Calculated properties

* MgGeP2O8 (C2/m): GGA-PBEsol formation enthalpy -2.26 eV per atom
* triclinic ordered WS₀.₅Se₁.₅ (P1̄): r2SCAN+rVV10 formation enthalpy -0.60 eV per atom
* rhombohedral F3 Li3 Mo1 S3 (R3): HSE06 hybrid DFT formation enthalpy -1.75 eV per atom
* RuNiAgAl2 (I4mm): r2SCAN+rVV10 formation enthalpy -0.43 eV per atom
* rhombohedral ordered In₀.₄Ga₀.₆P₀.₆As₀.₄ (R3m): r2SCAN+SOC (remark: doubtful: it includes the strain energy of another functional's geometry) formation enthalpy -0.41 eV per atom
* ZrNi6Si4 (P-6m2): AM05 formation enthalpy -0.78 eV per atom
* monoclinic Cl4 In2 Rb1 Tl1 (P2/m): PET-OMAD-S (machine-learned potential) formation enthalpy -1.10 eV per atom
* Sc2In2Ga3N7 (R3m): DFT-LDA (remark: doubtful: it includes the strain energy of another functional's geometry) formation enthalpy -0.80 eV per atom
* MoAs2 (P-6m2): r2SCAN meta-GGA formation enthalpy -0.24 eV per atom
* tetragonal Os1 Pt2 V1 (P4/mmm): r2SCAN meta-GGA formation enthalpy -0.34 eV per atom
* tetragonal Ga1 La1 Mn1 (P4/nmm): WC (remark: not the ground state; doubtful: it includes the strain energy of another functional's geometry) formation enthalpy -0.23 eV per atom
* tetragonal Ge2 Pd2 Y1 (I4/mmm): GGA-PBEsol formation enthalpy -0.86 eV per atom
* NaLiH4O2BrI (Pm): DFT-LDA (remark: doubtful: it includes the strain energy of another functional's geometry) formation enthalpy -1.44 eV per atom
* orthorhombic Ag2 P1 S3 (Imm2): SG4 formation enthalpy -0.10 eV per atom
* monoclinic Cd1 Pb3 Se4 (C2/m): r2SCAN meta-GGA formation enthalpy -0.67 eV per atom
* Cu5InTe (P4/mmm): r2SCAN+rVV10 formation enthalpy 0.07 eV per atom
* orthorhombic Ni1 Si3 Sr2 (Pmm2): WC formation enthalpy -0.58 eV per atom
* Y3Pt2Zn (P4/mmm): GGA-PBEsol formation enthalpy -0.91 eV per atom
* orthorhombic C1 Hf3 N3 Zr1 (Immm): SCAN+rVV10 (remark: doubtful: it includes the strain energy of another functional's geometry) formation enthalpy -1.84 eV per atom
* tetragonal ordered Cd₀.₅Zn₀.₅Ga₃ (P4/mmm): vdW-DF3-opt1 (remark: doubtful: it includes the strain energy of another functional's geometry) formation enthalpy 0.06 eV per atom
* Hf3C2O (P-3m1): GGA-PBEsol formation enthalpy -1.57 eV per atom
* CaNiGeSi2 (I4mm): DFT-LDA formation enthalpy -0.58 eV per atom
* chalcopyrite CuBTe₂: r2SCAN meta-GGA (remark: doubtful: it includes the strain energy of another functional's geometry) formation enthalpy 0.10 eV per atom
* monoclinic Br1 I2 In1 Pb1 (Cm): WC (remark: doubtful: it includes the strain energy of another functional's geometry) formation enthalpy -0.74 eV per atom